First-principles data

Crystal & System & Functional & Remark & Result \\
\hline
Mo native oxide, modeled as a-MoO$_3$ with 4.1 OH/nm² & reaction O-[C4H12NSi]* + MoCl5 → O-MoCl4* + [C4H12NSi]Cl at a full inhibitor layer of bis(dimethylamino)dimethylsilane (bound by SiMe2(NMe2)2 + H* → SiC4H12N* + C2H7N; 2.0 per nm²), A = 1.46 nm² per cell & r²SCAN+rVV10 & not checked against measurements; one patch of a glass that a learned potential made & transition-state energy (relative to the separated reactants) -0.03 eV; reaction energy (from the separated reactants to the adsorbed products) -0.48 eV; reaction energy (from the separated reactants to the separated products) -0.22 eV \\
bare tungsten(110) & reaction [C4H9S]* + HfCp(OMe)3 → OMe* + [C4H9S]Hf(C5H5)(OMe)2 (HfCp(OMe)3 = (cyclopentadienyl)trimethoxohafnium) at a full inhibitor layer of butanethiol (bound by BuSH → C4H9S* + ½ H2; 6.1 per nm²), A = 1.48 nm² per cell & optB88-vdW//r²SCAN+rVV10 & not checked against measurements; an inhibitor lifts off the surface, over an unknown barrier; from a constrained structure, not a true saddle & transition-state energy (relative to the separated reactants) 6.34 eV; activation barrier (from the adsorbed state) 6.93 eV \\
methylated amorphous SiO$_2$ with 2.8 Si-CH$_3$/nm² and 1.4 OH/nm² (model of SiOCH) & reaction O-[C3H9Si]* + Cu(hfac)2 → O-Cu(hfac)* + [C3H9Si]hfac (Cu(hfac)2 = bis(hexafluoroacetylacetonato)copper) at a full inhibitor layer of (dimethylamino)trimethylsilane (bound by SiMe3(NMe2) + H* → SiC3H9* + C2H7N; 0.7 per nm²), A = 1.45 nm² per cell & HSE06-D3(BJ)//r²SCAN+rVV10 & not checked against measurements; an unconfirmed saddle; one patch of a glass that a learned potential made; the slab may have a lower form & transition-state energy (relative to the separated reactants) 1.24 eV \\
bare ruthenium(0001) & reaction Ru(tmm)(CO)3 → C7H5O3Ru* + H* (by C-H scission; Ru(tmm)(CO)3 = tricarbonyl(trimethylenemethane)ruthenium) at a full inhibitor layer of FC6H4NH2 (bound by FC6H4NH2 → C6H5NF* + ½ H2; 2.5 per nm²), less one molecule per cell,, A = 1.57 nm² per cell & r²SCAN+rVV10 & not checked against measurements; the top may be a constrained point on the way into the layer & transition-state energy (relative to the separated reactants) -0.23 eV; shift of the transition-state energy by the inhibitor (inhibited less uninhibited surface, each at its best site) 3.40 eV \\
hydroxylated m-HfO$_2$($\bar{1}$11) (2.3 terminal OH/nm², 2.3 bridging OH/nm²) & reaction Ru(tmm)(CO)3 → Ru(tmm)(CO)2* + CO (Ru(tmm)(CO)3 = tricarbonyl(trimethylenemethane)ruthenium) at a full inhibitor layer of (dimethylamino)trimethylsilane (bound by SiMe3(NMe2) + H* → SiC3H9* + C2H7N; 3.1 per nm²), less one molecule per cell,, A = 1.31 nm² per cell & rev-vdW-DF2//r²SCAN+rVV10 & not checked against measurements; the reference layer relaxed to a lower form & transition-state energy (relative to the separated reactants) 2.11 eV; activation barrier (from the adsorbed state) 2.42 eV; shift of the transition-state energy by the inhibitor (inhibited less uninhibited surface, each at its best site) 1.31 eV; reaction energy (from the separated reactants to the adsorbed products) 1.94 eV; reaction energy (from the separated reactants to the separated products) 1.95 eV \\
bare copper(111) & reaction [C6H6N]* + TiI4 → I* + [C6H6N]TiI3 at a full inhibitor layer of aniline (bound by aniline → C6H6N* + ½ H2; 5.4 per nm²), A = 1.48 nm² per cell & r²SCAN+rVV10 & not checked against measurements; a lower path may exist; from a constrained structure, not a true saddle & transition-state energy (relative to the separated reactants) 6.08 eV; activation barrier (from the adsorbed state) 6.55 eV \\
bare platinum(111) & reaction Ru(acac)2(CO)2 → C12H13O6Ru* + H* (by C-H scission; Ru(acac)2(CO)2 = bis(acetylacetonato)dicarbonylruthenium), A = 1.67 nm² per cell & r²SCAN+rVV10 & this method missed its lab check on barriers & transition-state energy (relative to the separated reactants) -2.28 eV \\
bare NiSi(010) slab cut from the Pnma cell with b as its shortest edge & reaction Hf(NMe2)4 → Hf(NMe2)3* + NMe2* (Hf(NMe2)4 = tetrakis(dimethylamido)hafnium) at a full inhibitor layer of aniline (bound by aniline → C6H6N* + H*; 2.7 per nm²), less one molecule per cell,, A = 1.13 nm² per cell & rev-vdW-DF2//r²SCAN+rVV10 & not checked against measurements; an unconfirmed saddle; the slab has a lower form & transition-state energy (relative to the separated reactants) -0.17 eV; activation barrier (from the adsorbed state) 0.82 eV; shift of the transition-state energy by the inhibitor (inhibited less uninhibited surface, each at its best site) 1.86 eV \\
Si(100)-(2×1), with one NH2 and one H on each dimer, and every NH2 on the same side of the row & reaction [C4H9S]* + MoO2Cl2 → Cl* + [C4H9S]MoO2Cl at a full inhibitor layer of butanethiol (bound by BuSH + NH2* → C4H9S* + NH3; 3.4 per nm²), 1.18 nm² cell & rev-vdW-DF2//r²SCAN+rVV10 & not checked against measurements; an unconfirmed saddle & transition-state energy (relative to the separated reactants) 0.82 eV; activation barrier (from the adsorbed state) 1.16 eV \\
amorphous RuO$_2$ film on Ru(0001) bearing 3.8 OH/nm² (model of the native oxide on Ru) & reaction O-H* + Ti(NMe2)4 → O-Ti(NMe2)3* + HNMe2 (Ti(NMe2)4 = tetrakis(dimethylamido)titanium), A = 1.57 nm² per cell & rev-vdW-DF2//r²SCAN+rVV10 & r2SCAN+rVV10 missed its lab check on barriers; a structure isn't fully relaxed; its electronic state is in doubt; one patch of a glass that a learned potential made & transition-state energy (relative to the separated reactants) -2.20 eV \\
amorphous Al$_2$O$_3$ with 7.2 OH/nm² & reaction MoCl5 → MoCl4* + Cl* at a full inhibitor layer of benzoic acid (bound by PhCOOH + OH* → C7H5O2* + H2O; 4.5 per nm²), less one molecule per cell,, A = 1.11 nm² per cell & HSE06-D3(BJ)//r²SCAN+rVV10 & not checked against measurements; from a constrained structure, not a true saddle; one patch of a glass that a learned potential made; the slab has a lower form & transition-state energy (relative to the separated reactants) 0.43 eV; activation barrier (from the adsorbed state) 1.32 eV; shift of the transition-state energy by the inhibitor (inhibited less uninhibited surface, each at its best site) 2.39 eV \\
bare Si-Co-Si-terminated CoSi$_2$(111) surface & reaction Hf(NMe2)4 → Hf(NMe2)3* + NMe2* (Hf(NMe2)4 = tetrakis(dimethylamido)hafnium) at a full inhibitor layer of aniline (bound by aniline → C6H6N* + H*; 3.6 per nm²), less one molecule per cell,, A = 1.10 nm² per cell & optB88-vdW//r²SCAN+rVV10 & not checked against measurements; from a constrained structure, not a true saddle & transition-state energy (relative to the separated reactants) 1.60 eV; activation barrier (from the adsorbed state) 2.81 eV; shift of the transition-state energy by the inhibitor (inhibited less uninhibited surface, each at its best site) 4.12 eV \\
hydroxylated (0001) surface of wurtzite ZnO with 5.6 bridging OH groups per nm² & reaction Ru(tmm)(CO)3 → RuC7H6O3* (in which the surface's O-H bond parts; Ru(tmm)(CO)3 = tricarbonyl(trimethylenemethane)ruthenium) at a full inhibitor layer of (dimethylamino)trimethylsilane (bound by SiMe3(NMe2) + H* → SiC3H9* + C2H7N; 2.8 per nm²), less one molecule per cell,, A = 1.44 nm² per cell & optB88-vdW//r²SCAN+rVV10 & not checked against measurements; the polar slab has an unscreened field & transition-state energy (relative to the separated reactants) -0.14 eV; activation barrier (from the adsorbed state) 0.86 eV \\
bare TiN(100) surface & reaction [C2H5S]* + Ru(EtCp)2 → EtCp* + [C2H5S]Ru(EtCp) (Ru(EtCp)2 = bis(ethylcyclopentadienyl)ruthenium) at a full inhibitor layer of diethyl sulfide (bound by Et2S → C2H5S* + C2H5*; 2.2 per nm²), A = 1.78 nm² per cell & rev-vdW-DF2//r²SCAN+rVV10 & not checked against measurements; an unconfirmed saddle & transition-state energy (relative to the separated reactants) 0.85 eV; activation barrier (from the adsorbed state) 1.65 eV \\
wurtzite CoO(0001) with 5.7 bridging OH per nm² (a model of cobalt's native oxide) & reaction [C4H9S]* + Ru(tmm)(CO)3 → [C4H9S]Ru(tmm)(CO)2* + CO (Ru(tmm)(CO)3 = tricarbonyl(trimethylenemethane)ruthenium) at a full inhibitor layer of butanethiol (bound by BuSH + OH* → C4H9S* + H2O; 5.7 per nm²), 1.40 nm² cell & r²SCAN+rVV10 & not checked against measurements; from a constrained structure, not a true saddle & transition-state energy (relative to the separated reactants) 5.92 eV; activation barrier (from the adsorbed state) 6.30 eV \\
bare iridium(111) & reaction Hf(NMe2)4 → C8H23HfN4* + H* (by C-H scission; Hf(NMe2)4 = tetrakis(dimethylamido)hafnium) at a full inhibitor layer of (dimethylamino)trimethylsilane (bound by SiMe3(NMe2) → SiC5H14N* + ½ H2; 1.9 per nm²), A = 1.59 nm² per cell & rev-vdW-DF2//r²SCAN+rVV10 & not checked against measurements & transition-state energy (relative to the separated reactants) 0.55 eV; activation barrier (from the adsorbed state) 1.27 eV; shift of the transition-state energy by the inhibitor (inhibited less uninhibited surface, each at its best site) 3.13 eV; reaction energy (from the separated reactants to the adsorbed products) 0.10 eV \\
bare Mo(110) & reaction MoF6 → MoF4* + F* + F* at a full inhibitor layer of butylphosphonic acid (bound by BuPO3H2 → PC4H10O3* + ½ H2; 5.9 per nm²), 1.54 nm² cell & r²SCAN+rVV10 & not checked against measurements; a higher saddle may lie on the way; an inhibitor lifts off the surface, over an unknown barrier; from a constrained structure, not a true saddle; includes a rearrangement of the surface; the inhibitors move aside, over an unknown barrier; the top may be a constrained point on the way into the layer & transition-state energy (relative to the separated reactants) 1.02 eV \\
Cu$_2$O(100) with bridging OH at an areal density of 5.6/nm², standing in for copper's native oxide & reaction HfCl4 → HfCl4* (between the inhibitors) at a full inhibitor layer of 3-hexyne (bound by hexyne + H* → C6H11*; 2.8 per nm²), A = 1.43 nm² per cell & optB88-vdW//r²SCAN+rVV10 & not checked against measurements; a lower path may exist; the top may be a constrained point on the way into the layer & transition-state energy (relative to the separated reactants) -0.10 eV; activation barrier (from the adsorbed state) 0.97 eV \\